Computed values

Task: estimate the HISS result for the H interstitial near the SiO$_{2}$/Si(001) interface (model 2) (0.4 Å on the Si side of interface 2, coordinated by 2 Si at charge +1 and by 1 Si at charge -1) (remark: one site in one model; its depth differs with its charge; the same calculation in HSE06 missed its lab check).
Answer: +1/-1 trap level above the silicon valence band edge 1.12 eV